First-principles data

WNi2Ru in P4/mmm, tetragonal by DFT-r2SCAN => plasma frequency 4.27 eV, rms Fermi velocity 3.67 ×10⁵ m/s, resistivity times mean free path 11.6 ×10⁻¹⁶ Ω m², lowest plasma frequency 4.17 eV, highest plasma frequency 4.47 eV, resistivity times mean free path along best axis 11.2 ×10⁻¹⁶ Ω m²
MnGe2 in I4/mcm by DFT-r2SCAN => plasma frequency 4.30 eV, rms Fermi velocity 4.84 ×10⁵ m/s, resistivity times mean free path 13.9 ×10⁻¹⁶ Ω m², lowest plasma frequency 4.23 eV, highest plasma frequency 4.33 eV, resistivity times mean free path along best axis 13.6 ×10⁻¹⁶ Ω m²
Mo2Ga5 in P4/mbm by DFT-r2SCAN => plasma frequency 3.26 eV, rms Fermi velocity 3.58 ×10⁵ m/s, resistivity times mean free path 18.3 ×10⁻¹⁶ Ω m², lowest plasma frequency 3.02 eV, highest plasma frequency 3.68 eV, resistivity times mean free path along best axis 16.4 ×10⁻¹⁶ Ω m²
Sc4GaGeN2 in P-6m2, hexagonal by DFT-r2SCAN => plasma frequency 3.92 eV, rms Fermi velocity 4.65 ×10⁵ m/s, resistivity times mean free path 15.7 ×10⁻¹⁶ Ω m², lowest plasma frequency 1.32 eV, highest plasma frequency 4.71 eV, resistivity times mean free path along best axis 11.1 ×10⁻¹⁶ Ω m²